First-principles data

## monoclinic CsH$_{2}$N (Cm, monoclinic), -1% isotropic strain within the (100) plane
r2SCAN results
minimum optical phonon frequency ω$_{min}$ at the Γ point (imaginary modes negative): 77.52 cm-1
average high-frequency dielectric constant: 2.684
isotropically averaged refractive index n(λ → ∞): 1.638